CO₂* dissociation to CO* + O* on O/Ru(0001) with an initial coverage of 9.8 O atoms/nm², 1.02 nm² cell
functional: rev-vdW-DF2
remark: this method missed its lab check on clean surfaces' barriers; it binds differently on the clean surface
transition-state destabilisation relative to the clean surface, both energies referenced to the gas (positive = less stable): 0.82 eV

reaction MoO2(acac)2* → MoO(acac)2* + O* on Mo(110) precovered with 9.1 H per nm², 1.75 nm² cell, acac: acetylacetonate
functional: rev-vdW-DF2
remark: this method missed its lab check on clean surfaces' barriers; the barrier may be too high, as the path starts above the reactants' lowest state; only an estimate, as no saddle converged; it binds differently on the clean surface
transition-state destabilisation relative to the clean surface, both energies referenced to the gas (positive = less stable): 0.86 eV

reaction RhCp(CO)2* + O* → RhCp(CO)* + CO2* on Rh(111) precovered with 10.2 O per nm², 1.57 nm² cell
functional: optB88-vdW//rev-vdW-DF2
remark: the same calculation in rev-vdW-DF2 missed its lab check on clean surfaces' barriers; the clean surface's cell may differ in width
transition-state destabilisation relative to the clean surface, both energies referenced to the gas (positive = less stable): 1.65 eV

HCHO* dissociation to HCO* + H* on CH/Ir(111) with 3.9 CH species/nm², 1.03 nm² cell
functional: RPBE//rev-vdW-DF2
remark: the saddle is mainly another motion than the bond's breaking; the clean surface's value is doubtful
transition-state destabilisation relative to the clean surface, both energies referenced to the gas (positive = less stable): 0.25 eV